Relaxed structures from a DFT study of Mg on Al's site at the P core of the 30° Shockley partial in AlP (F-43m)

They can include metastable forms and reference structures, such as a clean host or a free molecule. Learned potentials proposed many of the starting structures, and made any amorphous part.

The defect in the dipole's cell (Al287MgP288, charge -3), relaxed in r2SCAN:
576
Lattice="20.7067 -18.9869 0.9243 19.6401 18.9869 -0.847 0 0 15.4947" pbc="T T T"
P 12.079 9.095 -0.369
Al 14.321 9.867 -0.25
Al 27.75 9.88 -0.3
P 16.601 5.914 -0.205
P 23.328 5.917 -0.172
Al 18.837 6.699 -0.171
Al 25.556 6.706 -0.224
P 18.818 9.071 -0.182
P 25.526 9.072 -0.225
Al 21.055 9.861 -0.175
P 14.348 12.244 -0.224
Al 23.296 13.025 -0.164
Al 23.396 3.548 -0.118
P 21.06 12.23 -0.137
Al 16.595 13.026 -0.148
P 16.649 15.398 -0.059
P 23.316 15.39 -0.084
Al 21.303 0.387 0.022
Al 18.897 16.203 -0.034
Al 12.555 -2.809 0.247
Al 25.947 -2.76 0.213
P 28.294 -6.7 0.366
Al 10.372 -6.074 0.447
P 30.56 -3.471 0.359
Al 30.542 -5.87 0.454
P 10.4 -3.759 0.451
P 8.108 -6.758 0.581
Al 5.904 -2.784 0.713
Al 32.831 -2.724 0.793
P 5.946 -0.424 0.923
P 39.755 -0.409 1.036
Al 3.789 0.414 0.961
Al 37.554 0.395 1.093
P 33.001 -0.367 1.18
P 4.051 2.778 1.183
Al 6.352 3.499 1.222
P 6.426 5.897 1.327
Al 33.311 3.614 1.421
P 33.352 5.975 1.466
Al 8.694 6.692 1.471
Al 10.94 9.892 1.544
P 9.272 -0.606 1.623
P 31.083 2.921 1.572
P 13.217 5.904 1.634
Al 28.886 6.761 1.6
P 28.875 9.114 1.618
P 11.12 2.65 1.696
Al 13.291 3.515 1.746
P 26.676 5.926 1.707
Al 15.453 6.694 1.718
P 15.452 9.073 1.698
Al 24.412 9.866 1.72
P 29.004 -0.419 1.848
P 17.812 2.761 1.816
P 24.515 2.758 1.825
Al 20.038 3.546 1.83
Al 26.734 3.554 1.76
P 19.974 5.917 1.772
Al 22.205 6.705 1.765
P 22.179 9.074 1.757
Al 17.693 9.859 1.754
P 17.709 12.233 1.79
P 24.41 12.231 1.755
Al 19.95 13.026 1.809
Al 24.649 0.389 1.936
P 19.991 15.397 1.892
Al 22.23 16.207 1.873
P 15.76 -0.406 1.978
P 22.43 -0.407 1.971
Al 11.405 0.344 1.962
Al 17.961 0.394 1.958
P 18.071 -16.216 2.131
Al 20.307 -15.416 2.096
P 20.334 -3.561 2.103
Al 15.862 -2.772 2.113
Al 22.565 -2.774 2.104
P 20.385 -13.042 2.167
Al 22.633 -12.256 2.175
Al 15.94 -12.238 2.227
P 22.655 -9.879 2.199
Al 18.176 -9.086 2.204
Al 24.906 -9.102 2.244
P 18.157 -6.717 2.189
P 24.894 -6.724 2.213
Al 20.389 -5.93 2.169
P 13.66 -3.591 2.193
P 27.095 -3.556 2.188
Al 29.336 -2.733 2.226
Al 31.061 0.645 2.171
P 15.945 -9.872 2.254
Al 13.69 -5.951 2.251
Al 27.139 -5.929 2.28
Al 9.261 -2.893 2.327
P 29.4 -9.893 2.387
Al 11.483 -9.135 2.367
P 11.484 -6.793 2.382
P 31.668 -6.696 2.423
Al 7.002 -5.959 2.536
Al 33.928 -5.941 2.627
P 7.016 -3.605 2.604
P 33.979 -3.566 2.716
Al 36.249 -2.785 2.812
Al 7.308 0.322 2.781
P 2.674 -0.407 2.868
Al 0.49 0.405 2.924
P 36.451 -0.417 3.016
Al 34.235 0.36 3.111
P 7.565 2.69 3.152
P 34.383 2.752 3.323
P 9.821 5.844 3.442
Al 32.239 6.76 3.421
Al 9.871 3.424 3.493
Al 30.032 3.686 3.544
P 29.994 6.035 3.534
Al 12.061 6.675 3.546
P 12.067 9.074 3.503
Al 25.557 6.717 3.647
P 25.53 9.082 3.647
Al 14.315 9.86 3.623
Al 27.756 9.891 3.569
P 14.464 2.754 3.71
P 27.856 2.762 3.687
Al 16.683 3.545 3.748
P 16.607 5.919 3.67
P 23.329 5.92 3.701
Al 18.843 6.703 3.704
P 18.825 9.075 3.692
Al 21.062 9.866 3.699
P 14.339 12.243 3.652
P 21.071 12.237 3.734
Al 16.59 13.026 3.73
Al 23.307 13.037 3.706
Al 27.966 0.374 3.819
P 21.168 2.757 3.779
Al 23.39 3.55 3.754
P 16.644 15.399 3.824
P 23.346 15.404 3.777
Al 18.896 16.203 3.846
P 19.076 -0.401 3.913
P 25.745 -0.404 3.901
Al 14.617 0.385 3.894
Al 21.294 0.388 3.892
P 21.403 -16.208 4.028
Al 23.66 -15.415 4.041
Al 19.197 -2.769 4.029
P 12.432 -0.447 3.957
Al 16.964 -15.427 4.083
P 17.038 -13.049 4.149
P 23.747 -13.039 4.113
Al 19.273 -12.255 4.112
P 19.292 -9.881 4.138
Al 21.532 -9.093 4.133
P 21.517 -6.72 4.113
Al 17.029 -5.926 4.125
Al 23.758 -5.936 4.136
P 16.976 -3.559 4.064
P 23.704 -3.565 4.062
Al 12.528 -2.801 4.123
Al 25.941 -2.766 4.095
Al 26.016 -12.281 4.171
P 26.036 -9.89 4.192
Al 14.825 -9.082 4.2
P 14.804 -6.719 4.193
P 28.295 -6.694 4.244
P 30.571 -3.462 4.229
P 12.598 -9.871 4.302
Al 28.285 -9.086 4.296
Al 10.351 -5.976 4.305
Al 30.544 -5.866 4.328
P 10.336 -3.634 4.286
P 8.113 -6.743 4.451
Al 5.94 -2.754 4.571
Al 32.863 -2.755 4.658
P 6.03 -0.386 4.686
Al 3.845 0.407 4.777
Al 31.121 0.646 4.764
P 39.74 -0.408 4.933
Al 37.528 0.391 4.991
P 4.1 2.775 5.027
P 33.182 -0.432 5.077
Al 6.407 3.496 5.085
P 6.431 5.893 5.186
Al 33.331 3.621 5.283
P 33.36 5.981 5.334
Al 8.694 6.661 5.349
Al 10.941 9.885 5.418
P 11.034 2.707 5.507
P 31.124 2.902 5.457
P 13.217 5.91 5.515
Al 28.883 6.783 5.485
P 28.871 9.137 5.499
P 9.13 -0.535 5.586
Al 13.264 3.527 5.6
Al 26.727 3.563 5.611
P 19.975 5.917 5.649
P 26.675 5.936 5.577
Al 15.46 6.695 5.593
Al 22.206 6.706 5.639
P 15.452 9.074 5.57
P 22.18 9.076 5.632
Al 17.696 9.861 5.626
Al 24.413 9.87 5.595
P 24.408 12.234 5.629
P 17.818 2.759 5.704
P 24.509 2.762 5.694
Al 20.044 3.545 5.711
P 17.717 12.234 5.661
Al 19.96 13.031 5.68
Al 22.263 16.214 5.739
P 22.409 -0.409 5.844
P 29.181 -0.355 5.754
Al 11.23 0.344 5.849
Al 17.936 0.39 5.836
Al 24.621 0.392 5.815
P 20.016 15.402 5.761
P 15.719 -0.4 5.867
P 18.064 -16.219 6.007
Al 20.303 -15.418 5.973
P 20.385 -13.043 6.042
Al 20.387 -5.93 6.042
P 20.329 -3.562 5.976
Al 15.837 -2.766 5.992
Al 22.559 -2.775 5.978
Al 22.633 -12.254 6.05
Al 15.945 -12.233 6.099
P 15.947 -9.868 6.125
P 22.657 -9.877 6.073
Al 18.177 -9.083 6.077
Al 24.907 -9.096 6.115
P 18.155 -6.716 6.061
P 24.903 -6.716 6.086
Al 13.672 -5.928 6.132
P 13.625 -3.567 6.081
P 27.12 -3.535 6.061
Al 29.366 -2.698 6.1
P 29.409 -9.921 6.246
Al 11.466 -9.073 6.245
Al 27.148 -5.913 6.156
Al 9.211 -2.756 6.212
P 11.445 -6.713 6.261
P 31.665 -6.703 6.296
Al 6.996 -5.947 6.404
Al 33.924 -5.944 6.51
P 7.007 -3.6 6.471
P 33.969 -3.568 6.611
Al 7.275 0.366 6.634
Al 36.237 -2.781 6.695
P 2.761 -0.398 6.726
Al 0.553 0.4 6.787
P 36.413 -0.41 6.923
Al 34.198 0.411 7.041
P 7.53 2.726 7.05
P 34.385 2.783 7.205
P 9.815 5.86 7.328
Al 32.235 6.76 7.285
Al 9.824 3.452 7.363
Al 30.007 3.641 7.393
P 29.999 6.002 7.396
Al 12.06 6.677 7.432
P 12.067 9.075 7.381
Al 27.754 9.911 7.447
P 16.601 5.916 7.546
Al 25.559 6.718 7.523
P 25.532 9.087 7.523
Al 14.317 9.856 7.499
P 14.346 12.236 7.524
Al 27.985 0.419 7.636
P 14.422 2.754 7.572
P 27.825 2.784 7.551
Al 16.656 3.541 7.617
Al 23.399 3.552 7.631
P 23.331 5.922 7.576
Al 18.839 6.701 7.579
P 18.823 9.075 7.566
Al 21.061 9.868 7.573
P 21.073 12.24 7.609
Al 16.596 13.023 7.6
Al 23.312 13.041 7.582
P 25.767 -0.394 7.746
P 21.177 2.756 7.656
P 16.658 15.396 7.688
P 23.356 15.41 7.659
Al 18.911 16.202 7.712
P 19.073 -0.405 7.781
Al 14.551 0.386 7.784
Al 21.29 0.387 7.768
P 21.43 -16.211 7.889
Al 23.691 -15.424 7.893
P 16.969 -3.562 7.931
P 23.71 -3.56 7.93
Al 19.191 -2.771 7.9
P 12.336 -0.404 7.854
Al 16.971 -15.419 7.96
P 17.042 -13.043 8.022
P 23.754 -13.045 7.981
Al 19.276 -12.251 7.986
Al 26.018 -12.279 8.038
P 19.295 -9.878 8.009
Al 21.533 -9.09 8.006
P 21.519 -6.717 7.984
Al 17.024 -5.928 7.995
Al 23.76 -5.933 8.007
Al 12.478 -2.762 8.01
Al 25.948 -2.756 7.96
P 26.037 -9.891 8.058
Al 14.822 -9.084 8.069
P 14.799 -6.722 8.057
P 28.296 -6.708 8.112
P 30.56 -3.476 8.106
P 12.59 -9.864 8.159
Al 28.29 -9.104 8.161
Al 10.317 -5.886 8.204
Al 30.542 -5.875 8.202
P 10.26 -3.522 8.211
P 8.103 -6.722 8.329
Al 5.959 -2.765 8.448
Al 32.83 -2.727 8.541
P 6.13 -0.398 8.586
Al 3.92 0.4 8.665
P 39.781 -0.411 8.785
Al 37.573 0.392 8.843
P 32.997 -0.37 8.929
P 4.097 2.775 8.902
Al 6.381 3.538 8.973
P 6.423 5.924 9.064
Al 33.31 3.614 9.164
P 33.353 5.975 9.201
Al 8.691 6.67 9.243
P 31.083 2.921 9.317
Al 28.887 6.774 9.345
Al 10.942 9.887 9.298
P 10.995 2.699 9.352
P 13.207 5.899 9.396
P 15.448 9.069 9.447
P 28.872 9.13 9.364
Al 13.237 3.511 9.477
Al 26.736 3.559 9.506
P 19.973 5.916 9.521
P 26.678 5.932 9.453
Al 15.451 6.689 9.471
Al 22.204 6.707 9.512
P 22.179 9.076 9.505
Al 17.692 9.859 9.501
Al 24.412 9.872 9.469
P 17.714 12.234 9.537
P 24.41 12.237 9.507
P 29.003 -0.419 9.593
P 17.811 2.757 9.565
P 24.518 2.761 9.573
Al 20.037 3.545 9.578
Al 19.957 13.031 9.554
P 20.011 15.403 9.638
Al 22.258 16.213 9.615
P 15.72 -0.405 9.721
P 22.431 -0.407 9.709
Al 17.932 0.388 9.698
Al 24.65 0.391 9.68
Al 20.313 -15.42 9.833
P 20.334 -3.562 9.844
Al 22.565 -2.775 9.848
Al 11.197 0.35 9.82
P 18.078 -16.218 9.873
P 20.39 -13.045 9.911
Al 22.636 -12.255 9.918
P 22.656 -9.879 9.944
Al 18.177 -9.086 9.949
P 18.157 -6.718 9.929
Al 20.389 -5.931 9.913
P 13.62 -3.576 9.933
P 27.095 -3.556 9.932
Al 15.831 -2.769 9.857
Al 31.059 0.646 9.917
Al 15.941 -12.238 9.97
P 15.947 -9.873 9.993
Al 24.905 -9.101 9.986
P 24.894 -6.724 9.957
Al 13.671 -5.933 9.996
Al 27.138 -5.928 10.023
Al 29.336 -2.734 9.972
P 29.409 -9.914 10.122
Al 11.465 -9.074 10.103
P 11.442 -6.713 10.115
P 31.668 -6.701 10.17
Al 6.999 -5.944 10.289
Al 9.226 -2.744 10.259
Al 33.928 -5.944 10.375
P 7.013 -3.594 10.368
P 33.981 -3.569 10.462
Al 36.252 -2.787 10.556
P 2.767 -0.398 10.591
Al 7.224 0.397 10.588
Al 0.553 0.398 10.656
P 9.303 -0.506 10.83
P 36.454 -0.418 10.757
Al 34.237 0.36 10.853
P 7.486 2.759 10.924
P 34.386 2.752 11.064
Al 9.809 3.424 11.245
P 9.806 5.848 11.21
Al 32.238 6.757 11.151
Al 30.032 3.685 11.289
P 29.994 6.034 11.276
Al 12.048 6.669 11.314
P 12.064 9.07 11.257
Al 27.754 9.89 11.32
P 14.436 2.742 11.434
P 27.856 2.761 11.433
P 16.6 5.912 11.42
P 23.329 5.919 11.447
Al 25.557 6.716 11.394
P 18.821 9.071 11.439
P 25.529 9.081 11.395
Al 14.312 9.857 11.375
Al 21.058 9.864 11.446
P 14.34 12.24 11.399
P 21.17 2.756 11.524
Al 16.659 3.538 11.483
Al 23.391 3.549 11.501
Al 18.836 6.699 11.452
P 21.067 12.234 11.483
Al 16.59 13.025 11.476
Al 23.303 13.033 11.458
P 23.337 15.401 11.539
P 19.085 -0.404 11.639
P 25.745 -0.405 11.645
Al 21.299 0.386 11.629
Al 27.966 0.373 11.564
P 16.646 15.399 11.568
Al 18.899 16.204 11.586
P 12.437 -0.448 11.748
Al 14.617 0.374 11.671
P 21.412 -16.212 11.759
Al 16.969 -15.428 11.825
Al 23.663 -15.42 11.759
P 16.978 -3.565 11.791
P 23.704 -3.567 11.806
Al 19.198 -2.771 11.767
Al 25.941 -2.767 11.84
P 17.04 -13.05 11.892
P 23.75 -13.041 11.852
Al 19.276 -12.257 11.856
Al 26.013 -12.266 11.923
P 19.294 -9.882 11.882
P 26.034 -9.879 11.934
Al 14.827 -9.088 11.937
Al 21.534 -9.095 11.88
P 14.807 -6.728 11.919
P 21.518 -6.722 11.857
Al 17.03 -5.93 11.863
Al 23.759 -5.939 11.882
Al 12.521 -2.795 11.891
P 12.598 -9.874 12.013
Al 28.286 -9.083 12.031
P 28.296 -6.691 11.981
P 30.571 -3.461 11.974
Al 10.348 -5.974 12.102
Al 30.545 -5.864 12.073
P 10.326 -3.634 12.146
P 8.109 -6.744 12.205
Al 5.933 -2.774 12.327
Al 32.863 -2.753 12.402
P 6.046 -0.41 12.495
Al 31.119 0.646 12.509
Al 3.859 0.406 12.564
P 39.756 -0.405 12.655
Al 37.539 0.392 12.724
P 33.181 -0.43 12.82
P 4.043 2.779 12.766
Al 6.318 3.537 12.846
P 6.419 5.927 12.94
Al 33.333 3.619 13.024
P 33.36 5.979 13.07
Al 8.691 6.697 13.12
P 11.011 2.631 13.166
P 31.125 2.902 13.203
Al 28.881 6.769 13.23
P 28.872 9.119 13.243
Al 10.939 9.894 13.169
Al 13.211 3.475 13.326
P 13.198 5.878 13.268
P 26.672 5.928 13.323
Al 15.438 6.678 13.341
P 15.446 9.062 13.318
Al 24.408 9.86 13.343
P 17.816 2.759 13.438
P 24.508 2.758 13.441
Al 26.726 3.557 13.357
P 19.974 5.916 13.394
Al 22.205 6.703 13.385
P 22.175 9.071 13.379
Al 17.688 9.852 13.373
P 17.71 12.228 13.408
P 24.4 12.223 13.381
Al 19.951 13.026 13.427
P 29.179 -0.356 13.5
Al 20.04 3.546 13.452
P 19.998 15.398 13.51
Al 22.239 16.21 13.491
P 15.791 -0.413 13.593
P 22.41 -0.41 13.586
Al 11.174 0.319 13.637
Al 17.982 0.393 13.573
Al 24.621 0.388 13.561
P 18.069 -16.218 13.75
Al 20.309 -15.42 13.712
P 20.33 -3.563 13.717
Al 15.866 -2.777 13.731
Al 22.561 -2.777 13.723
P 20.387 -13.044 13.786
Al 22.635 -12.257 13.794
Al 15.945 -12.236 13.841
P 22.659 -9.879 13.82
Al 18.178 -9.086 13.821
P 18.156 -6.718 13.802
P 24.902 -6.717 13.834
Al 20.388 -5.931 13.787
P 13.666 -3.603 13.807
P 27.119 -3.536 13.806
Al 29.365 -2.698 13.846
P 15.947 -9.871 13.866
Al 24.91 -9.098 13.866
Al 13.694 -5.959 13.871
Al 27.149 -5.915 13.9
P 29.4 -9.89 13.982
Al 11.483 -9.139 13.976
P 11.488 -6.8 13.985
P 31.666 -6.695 14.042
Al 9.22 -2.887 14.135
Al 6.991 -5.973 14.16
P 6.983 -3.623 14.244
Al 33.925 -5.939 14.257
P 33.969 -3.564 14.356
Al 36.236 -2.777 14.438
P 2.719 -0.401 14.477
Al 0.522 0.403 14.529
Al 7.054 0.387 14.508
P 36.414 -0.406 14.658
P 9.185 -0.589 14.81
Al 34.199 0.415 14.782
P 7.362 2.703 14.76
P 34.386 2.788 14.951
Al 32.241 6.734 15.032
Al 30.007 3.633 15.14
P 9.81 5.95 15.067
P 30 5.992 15.143
Mg 9.771 3.419 15.157
Al 12.038 6.697 15.171
P 14.431 2.747 15.304
P 27.823 2.779 15.298
Al 27.983 0.415 15.385
P 21.174 2.756 15.4
Al 16.656 3.54 15.353
P 12.497 -0.452 15.527
P 19.092 -0.404 15.532
P 25.765 -0.398 15.495
Al 14.661 0.387 15.502
P 21.411 -16.209 15.642
Al 19.205 -2.771 15.647
Al 16.973 -15.417 15.706
Al 23.669 -15.42 15.652
P 23.749 -13.043 15.732
Al 19.275 -12.252 15.731
P 21.518 -6.718 15.732
Al 17.035 -5.934 15.743
P 16.988 -3.568 15.678
P 23.708 -3.561 15.678
P 17.04 -13.042 15.769
Al 26.016 -12.279 15.801
P 19.293 -9.877 15.757
P 26.036 -9.889 15.815
Al 14.827 -9.098 15.816
Al 21.533 -9.092 15.754
P 14.814 -6.737 15.805
Al 23.76 -5.934 15.756
P 12.602 -9.898 15.905
Al 28.289 -9.094 15.91
